Simulation summary

Within GGA-PBEsol, HfZrTi2O8 (space group P1) is found to have an energy of mixing from HfTiO4 and ZrTiO4 in the P21 structure of 0.391 meV/atom.